Computed values

MnSb2Se5 (P2_1/m, No. 11)
functional: HSE06+D3
calculated band gap E_g: 0.00 eV

CaMn2F6 (C2/c, No. 15)
functional: r2SCAN+U
shear modulus of elasticity: 31 GPa
elastic modulus (E): 83 GPa

LaRhS3 (Pnma, No. 62)
functional: r2SCAN meta-GGA
atomic volume: 19.6 Å3/atom

Y3Ga8 (C2/m, No. 12), treated as non-magnetic
functional: r2SCAN meta-GGA
atomic volume: 19.9 Å3/atom

Cu2RuO5 (Imma)
functional: r2SCAN meta-GGA
density: 5.06 g/cm3
energy relative to competing phases: 100 meV atom⁻¹
atomization energy per atom: 4.29 eV/atom
density of states at the Fermi level: 0.21 per eV per atom

Mg2Sb2O7 (Fd-3m, No. 227)
functional: r2SCAN meta-GGA
atomic volume: 11.6 Å3/atom

MgRu2O6 (P4_2/mnm, No. 136)
functional: r2SCAN meta-GGA
shear modulus of elasticity: 86 GPa
elastic modulus (E): 226 GPa

HfNb2S (P4/nmm, No. 129)
functional: r2SCAN meta-GGA
magnetization M: 0.00 μB/atom